First-principles data

The reaction Si-Si + H2O → Si-OH + H-Si of one molecule with one Si-Si bond in silicon-rich hydrogenated amorphous silicon nitride (SiN:H) with 13% H (modelled as Si52N56H16) (at one 2.58 Å bond picked as typical, with the attacked Si bonded to 3 N and 1 Si, and the leaving Si to 3 N and 1 Si at angles of 100°, 117° and 123° to the bond, at the transition state) was studied in r2SCAN+rVV10 (remark: the glass is a bond-switching model; other bonds change too; the highest of 2 saddles), where its Bader charge on Si at the site of attack equals 2.71 e, its QTAIM charge of the leaving Si atom equals 2.47 e, its Bader charge on the O atom of the molecule equals -1.35 e and its net Bader charge on the transferring H equals -0.07 e.

Ru(tmm)(CO)2 adsorbed on Ru(10-15) (tmm: trimethylenemethane) was studied in rev-vdW-DF2, where its net QTAIM charge on the adsorbate equals -1.07 e, its adsorbate-induced work function change, one adsorbate per 1.35 nm² equals -0.09 eV and its highest harmonic vibrational frequency of the adsorbate equals 3101 1/cm.

dissociative ionization of gaseous HfF2Cl2 into HfF2Cl + Cl⁺ + 2 e⁻ by electron impact was studied in CCSD(T)//ωB97X-D3(BJ) (remark: not checked against measurements), where its 0 K thermochemical limit for the reaction equals 18.16 eV.

Within r2SCAN+rVV10, EtOH adsorbed on bare wurtzite ZnO(10-10) (adsorbed as the whole molecule, 0.75 per square nanometre) is found to have a d_min(O_ads-Zn_surf) of 2.02 Å, a closest H···O hydrogen-bonding contact from adsorbate O-H to the acceptor O of 1.54 Å, a largest Δd(O-H) on adsorption of 0.062 Å and a largest Δd(C-O) on adsorption of 0.010 Å.

The reaction Y* + 3 F* + 2 HNMe2(g) → Y vacancy + YF(NMe2)2(g) + 2 HF(g) at a top Y atom (originally bonded to 8 F) on YF3 (010) surface (1.66 nm² surface cell) was studied in HSE06-D3(BJ)//r2SCAN+rVV10 (remark: r2SCAN+rVV10 missed its lab check on which materials etch), where its energy change of the overall reaction per etched atom equals 8.69 eV.

An O atom (neighbours Ga at 2.00 Å (which has 5 O), Zn at 2.00 Å (4 O), Zn at 2.06 Å (4 O), In at 2.36 Å (6 O)) in amorphous InGaZnO4 cooled from the melt at 3 K/ps (quenched sample no. 3, free of defects, convolved with a 1 eV broadening function, energies calibrated on the observed peak of ZnO) was studied in LAK with a full core hole on r2SCAN geometries (remark: such values missed their lab check; a learned potential made the glass), where its E_onset (O K-edge, σ = 0.25 Mb) equals 531.96 eV, its absorption-weighted mean photon energy ⟨E⟩ at the O K edge from 528 to 548 eV equals 538.24 eV, its E_peak (O K-edge XAS, peak 1 of 3) equals 533.5 eV, its photon energy of O K-edge absorption peak 2 of 3 equals 537.0 eV and its E_peak (O K-edge absorption, peak 3 of 3) equals 539.0 eV.

the Mo vacancy on bcc Mo(321) (ideal cut) was studied in RPBE (remark: the same calculation in r2SCAN missed its lab check on pure metals' adatoms), where its E_m∥, migration barrier in the [-111] direction equals 0.99 eV and its defect formation energy plus migration barrier in the [-111] direction equals 1.49 eV.

dissociative ionization of gaseous TaO2Br into TaOBr + O⁺ + 2 e⁻ by electron impact was studied in CCSD(T)//ωB97X-D3(BJ) (remark: not checked against measurements; a ground state's spin is unsure), where its 0 K thermochemical limit for the reaction equals 20.54 eV.

an O vacancy holding one H in amorphous In-Ga oxide (In:Ga = 2:1) (charge -1, with H bonded to In at 1.86 Å, In at 2.11 Å, and 2.47 Å from the nearest O) was studied in DFT (r2SCAN) (remark: a learned potential made the glass; this method's wavenumbers just missed their lab check), where its highest-frequency H vibrational mode (harmonic) equals 1347 1/cm and its Bader charge on H equals -0.48 e.

The etch step (*O)3SnF + HF(g) → (*O)2SnF2···*OH (HF adding across the Sn-O back bond; Sn in place of the reacting Si atom) on hydroxylated (101) face of α-cristobalite (SiO2) bearing 4.9 Q³ silanols per nm² (1.63 nm² surface cell) was studied in transition-state theory on HSE06-D3(BJ)//r2SCAN+rVV10 (remark: r2SCAN+rVV10 missed its lab check on barriers; a lower adsorbed state, with the proton already passed, may exist), where its log10 of the rate constant in s⁻¹ for reaction from the adsorbed state at 25 °C equals 8.8, its log10 of the rate constant in s⁻¹ for reaction from the adsorbed state at 250 °C equals 10.6 and its log10 of the rate constant in s⁻¹ for reaction from the adsorbed state at 600 °C equals 11.6.

Within B3LYP-D4/C-PCM, the intermediate in the aqueous cleavage of the Si-H bond of Si(SiH3)3-H (a cluster model of silicon) by water (helped by F⁻) (3 further explicit waters, etchant at 1 mol/L, associative path; at this point: adduct) is found to have a d(Si–H) for the bond to the leaving group of 1.619 Å, an interatomic distance between Si and O in the new bond of 1.943 Å and an angle between the newly formed bond and the leaving-group bond of 178 °.

Within rev-vdW-DF2, TiCl4 on Al-terminated Al3Ti(110) (remark: this method missed its lab check on binding energies) is found to have an adsorption Gibbs free energy ΔG_ads(T, p) at T = 200 °C and p = 10 Pa, harmonic approximation of -1.00 eV, an adsorption Gibbs free energy ΔG_ads(T, p) at T = 300 °C and p = 10 Pa, harmonic approximation of -0.73 eV and an adsorption Gibbs free energy ΔG_ads(T, p) at T = 400 °C and p = 10 Pa, harmonic approximation of -0.47 eV.